Calculated properties

Sr2Ca2Cd2P2BiSb (Cm); r2SCAN; lowest optical phonon at the zone centre (negative if imaginary): 41.87 cm⁻¹
wurtzite GaAs (P63mc); HSE06; calculated band gap: 1.41 eV; vs expt.: GaAs (phase not stated): band gap = 1.43 eV (near room temperature)